First-principles data

Calculations on S grain boundary diffusion along the Σ9 (221)[1-10] symmetric tilt boundary in fcc Ir with RPBE (remark: the same calculation in r2SCAN missed its lab check) yield a segregation energy referenced to the solute's lowest-energy site in bulk Ir (negative values favor segregation) of -1.37 eV.